DFT results

Crystal, Symmetry, System, Method, Result
CuSn2As3(010) surface, "Cc, monoclinic", 12.4 Å slab, LDA, work function Φ 4.75 eV
CdHgZn8Se6Te4, "C2, monoclinic", -, HSE06, theoretical electronic band gap 1.47 eV